EAM (force field) gives PtPdAu6 (P4/mmm) (+1.2% biaxial strain in the (001) plane) a strain energy of 1.295 meV atom⁻¹ and a ⟨σ∥⟩ (tension positive) of 1.015 GPa.
GGA-PBE predicts that a two-dimensional (2D) nanosheet of SnZnSSe (uniaxially strained in-plane by +2%, normal to a shortest lattice vector) (remark: doubtful: it relaxed to a cell whose proportions differ from the given one's by over 8%) has a strain energy of 0.012 meV atom⁻¹ and a σ2D (uniaxial, tensile positive) of 0.065 N/m.